DFT results

ordered Hf$_{0.5}$Zr$_{1.5}$Zn (space group P4/mmm)
functional: DFT (r2SCAN)
unscreened Drude plasma frequency ħω_p: 3.35 eV
minimum principal-axis bare plasma energy ħω_p,min: 1.89 eV
first (lowest) plasmon energy: 15.90 eV
plasmonic figure of merit −ε′/ε″ at 633 nm: 0.19
solar energy absorption of an opaque layer: 41 %
daylight transmission at 10 nm thickness: 25 %

manganese neptunium titanium oxide (MnNpTiO$_{6}$) (space group P$\bar{3}$1c)
functional: r2SCAN+U shifted to the HSE06 gap
n(E ⊥ c) at 589 nm: 2.66
real part of the refractive index for E ∥ c at 589 nm: 2.30